Within PBEsol, a Cd atom occupying a Cu lattice site (Cd_Cu) in Cu2Na [Fd-3m] (1 in every 16 substituted) is found to have a DOS near EF (about ±0.4 eV) of 0.290 states/eV per atom. Within PBEsol, a P atom occupying a N lattice site (P_N) (site 1 of 3) in CN7Ti8 [Cmmm] (P doping level: 14.3%) is found to have a DOS near EF (about ±0.4 eV) of 0.419 states/eV per atom. Within PBEsol, ordered InP0.5Sb0.5 (11-20) [R3m] (6.6 Å thick film) is found to have an EA of 4.60 eV. MoP4 (0 0 1) [C2/c] (8.1 Å thick film) was studied in PBEsol, where its average nearest-neighbor distance ⟨dNN⟩ equals 2.218 Å, its vertical distance between the film's topmost and bottommost nuclei equals 6.409 Å and its minimum interatomic distance equals 2.181 Å. Within r2SCAN, the neutral O vacancy (V_O) (next to 1 Ge, 1 Si and 1 Sn) in GeO8Si2Sn [Cmm2] (cell size N_atoms = 24) is found to have a mean radial shift ⟨Δr⟩ of the defect's first neighbours (negative if inward) of -0.086 Å and a maximum host-atom displacement Δr_max of 0.395 Å. A free-standing 2D crystal of 3R-MoS2 [R3m] (N = 2 layers) was studied in PBE+D3(BJ), where its average nearest-neighbor distance ⟨dNN⟩ equals 2.400 Å, its thickness excluding van der Waals radii equals 9.151 Å and its avg. interlayer spacing equals 6.018 Å. Within rev-vdW-DF2, N3Nb2Ta (0 1 0) [Amm2] (8.9 Å thick film) is found to have a theoretical band gap of 0.00 eV. A Mg atom occupying a Ga lattice site (Mg_Ga) (site 2 of 4) in Ga4N3P [P3m1] (1 in every 16 substituted) was studied in r2SCAN, where its lattice constant a equals 3.326 Å, its c-axis lattice parameter equals 11.19 Å, its ⟨d⟩ from the doped site to its 3 NNs equals 2.056 Å and its relative change in volume per atom equals 0.251 %. Within LDA, ordered Sc0.75Al0.25N (1 0 0) [I4/mmm] (11.0 Å thick film) is found to have an ionisation energy of 4.00 eV. The (10-10) surface of hcp Cu [P63/mmc] (8.7 Å film) was studied in PBEsol, where its γ_surf equals 1.68 J/m². When Cu (Fm-3m) is measured, the mean surface energy is 1.65 J/m² (solid-vapor). Within r2SCAN, the neutral Sc vacancy (V_Sc) in AlCu2O4Sc [P-3m1] (32-atom supercell, elemental reference states) is found to have an E_form of 11.04 eV. The (11-20) surface of wurtzite MgTe [P63mc] (16.0 Å film) was studied in PBEsol, where its ionisation energy equals 5.89 eV. Within RPBE, a neutral Se-on-S antisite defect (Se_S) in Li3PS2Se2 [Fmm2] (32-atom supercell, elemental reference states) (remark: doubtful: it includes the strain energy of another functional's geometry) is found to have an E_form of 0.39 eV. Within PBEsol, the (11-20) surface of NiSnSb2 [R3m] (4.2 Å film) is found to have an average nearest-neighbor distance ⟨dNN⟩ of 2.505 Å, a vertical distance between the film's topmost and bottommost nuclei of 2.452 Å and a minimum interatomic distance of 2.417 Å. Within r2SCAN, the (100) surface of WGeSi [I4mm] (6.5 Å film) is found to have a DOS near EF (about ±0.2 eV) of 0.702 states/eV per atom. BaSi (0 0 1) [Cmcm] (16.4 Å thick film) was studied in LDA, where its workfunction equals 2.18 eV. Within PBE, Al4W (1 1 0) [I4/m] (4.6 Å thick film) is found to have a DOS near EF (about ±0.2 eV) of 0.791 states/eV per atom. PtRu (1 0 0) [Pmn21] (4.1 Å thick film) was studied in PET-OMat-S (machine-learned potential), where its γ_surf equals 2.32 J/m². Within r2SCAN, a free-standing 2D crystal of rhombohedral I3Sb [R-3] (thickness 1 layer) is found to have an ionisation energy of 6.32 eV. BiSbSeTe2 (0 1 0) [Cm] (8.5 Å thick film) was studied in PBE, where its ionisation energy equals 4.72 eV. Within PBE0@PBE, the (111) surface of Na2PtH6 [Fm-3m] (12.5 Å film) is found to have a theoretical band gap of 5.48 eV. The (100) surface of RuNiAl3 [I4mm] (10.7 Å film) was studied in r2SCAN, where its DOS near EF (about ±0.2 eV) equals 0.420 states/eV per atom. Within LDA, sphalerite (SZn) is found to have an εs of 8.8. In the lab, it shows a static permittivity of 8.3 (sphalerite, at 10^12 Hz). Within r2SCAN, Ga2InP3 (1 1 0) [Cmc21] (3.9 Å thick film) is found to have an average nearest-neighbor distance ⟨dNN⟩ of 2.318 Å, a vertical distance between the film's topmost and bottommost nuclei of 3.122 Å and a minimum interatomic distance of 2.281 Å. Within PBE0@PBE, the (11-20) surface of 2H-SiC [P63mc] (9.3 Å film, hydrogen-capped) is found to have an ionisation energy of 6.05 eV. Within PBE, CGe2Sn2 (0 1 0) [Cm] (5.9 Å thick film) is found to have an ionisation energy of 4.32 eV. Within r²SCAN+D3(BJ), an I atom occupying a Te lattice site (I_Te) in Mo2S2SeTe [P3m1] (1 in every 4 substituted) is found to have an energy of substitution of 1.02 eV. A film, in (111) orientation, of InLa3 (thickness: approx. 9 Å) was studied in PBE, where its workfunction equals 3.06 eV. Within PBE, ordered Ta0.5Nb0.5Tc [Fm-3m] is found to have a ΔHf of -0.42 eV per atom. Within PBEsol, C3Hf2Ti [Cmmm] is found to have a theoretical band gap of 0.00 eV. Within PBE+D3(BJ), a free-standing 2D crystal of S4SnTi [P2/m] (thickness 1 layer) is found to have a cleavage energy of 0.40 J/m². Within PBEsol, ordered Bi2Se0.5S2.5 [P21/m] is found to have a transverse elastic wave velocity in the polycrystal of 1.590 km s⁻¹ and a θD from elastic constants of 181.2 K.